| crystal | space group | system | theory | remark | result | expt. |
|---|---|---|---|---|---|---|
| low cristobalite (SiO2) | - | -1.2% biaxial strain in the (001) plane | Vashishta (force field) | - | strain energy 0.911 meV/atom; mean in-plane stress σ∥ (positive = tensile) -0.895 GPa | - |
| Sc5GaN6 | P-6m2 | - | hybrid DFT (HSE06) | - | computed minimum direct energy gap 2.643 eV | - |
| PbSnI6 | - | sheet, +1.2% biaxial strain in its plane | GLLB-SC | - | reciprocal of the direction-averaged inverse hole effective mass 1.486 m_e | - |
| ordered Mn3Ga0.5Al0.5 | Cmmm | +1.6% biaxial strain in the (001) plane | DFT (PBEsol) | - | net magnetization 0.40 Bohr magnetons per atom | - |
| PdNiSi | P-62m | +4.5% uniaxial strain along [0001] | DFT (PBE) | - | density of electronic states g(E) within roughly 0.2 eV on either side of the Fermi level 0.270 states/eV per atom | - |
| Ge2CO2 | I-4m2 | -0.8% biaxial strain in the (001) plane | PBE+D3(BJ) | - | relative change in the (001) interplanar spacing 1.211 % | - |
| TaNbSe5 | I4mm | at 2 GPa | MACE-MPA-0 (machine-learned potential) | - | cell volume per atom 38.2 Å^3/atom | - |
| TiGeSi2O8 | Imm2 | - | MS2 | doubtful: it includes the strain energy of another functional's geometry | formation enthalpy -2.46 eV per atom | - |
| HgMnTe2 | P-3m1 | - | HSEsol | - | largest on-site spin moment 3.734 μ_B | - |
| Ti8Si7Ge | P2/m | - | vdW-DF-C09 | - | density of electronic states g(E) within roughly 0.4 eV on either side of the Fermi level 0.599 states/eV per atom | - |
| LaGa2 | P6/mmm | +0.75% biaxial strain in the (0001) plane | DFT (PBEsol) | - | lowest zone-centre optic mode frequency (negative when imaginary) 48.34 cm⁻¹ | - |
| 15R-ZnS | - | +2.25% shear strain between [1-100] and [0001] | DFT (PBEsol) | - | computed energy band gap 2.08 eV | unstrained ZnS (phase not stated): band gap = 3.54 eV (298 K) |
| SnZnO2 | P4mm | - | PBE+D3(BJ) | - | computed minimum direct energy gap 1.782 eV | - |
| InYO3 | P3m1 | - | WC | doubtful | reciprocal of the direction-averaged inverse hole effective mass 0.958 m_e | - |
| vacancy-ordered double perovskite Rb2SnBr6 | Fm-3m | -2.25% biaxial strain in the (001) plane | HSE06@PBE | - | computed minimum direct energy gap 2.124 eV | - |
| Sc5In2N7 | R-3m | +2.25% biaxial strain in the (0001) plane, other dimensions held | DFT (PBE) | - | average nearest-neighbour interatomic distance 2.306 Å; shortest N–neighbor distance in the first coordination shell 2.285 Å; longest N bond length in the first coordination shell 2.368 Å | - |
| Sn2SbI | P3m1 | - | PET-OMat-S (machine-learned potential) | - | cell volume per atom 42.4 Å^3/atom | - |
| Ag5CuSn2 | Pm | -1% uniaxial strain along [001] | DFT-LDA | - | lattice constant a 5.015 Å; b-axis lattice constant 4.638 Å; c-axis lattice parameter 5.807 Å; theoretical density 10.33 g/cm^3; average nearest-neighbour interatomic distance 2.817 Å; shortest Cu–neighbor distance in the first coordination shell 2.808 Å | - |
| Ge3HfO8 | Immm | -1.5% uniaxial strain along [010] | DFT (PBE) | - | computed minimum direct energy gap 1.806 eV | - |
| ordered Ge0.5Si0.5O2 | C2 | - | DFT (PBE) | - | computed energy band gap 4.33 eV | - |
| Ge4SSeTe2 | Pm | +1.12% shear strain between [100] and [010] | rev-vdW-DF2 | - | computed energy band gap 0.30 eV | - |
| TlGaSeTe | P4mm | - | DFT (r2SCAN) | - | cell volume per atom 27.7 Å^3/atom | - |
| InGaNSb | P3m1 | +1% biaxial strain in the (0001) plane, other dimensions held | DFT (PBEsol) | - | average nearest-neighbour interatomic distance 2.193 Å; shortest N–neighbor distance in the first coordination shell 1.936 Å; longest N bond length in the first coordination shell 1.936 Å | - |
| WVCN | I-4m2 | - | DFT (PBEsol) | - | cell volume per atom 9.4 Å^3/atom | - |